According to RPBE ΔSCF on r²SCAN+rVV10 geometries, a surface Rh atom (bonded to H and 9 Rh, and to C and B of the adsorbate; 0.1 Å above the adsorbate-free surface's top heavy atom; one of 3 alike) beside intact adsorbed BMe3 on clean (111) surface of rhodium (surface concentration Γ = 1.01 nm⁻²) (remark: its lab check passed, but had no case like this) has a Rh 3d5/2 core-level binding energy relative to EF (calibrated against one experimental peak) of 307.01 eV and a rhodium 3d5/2 core-electron binding energy shift (ΔCEBE) from the same level in the substrate of -0.21 eV.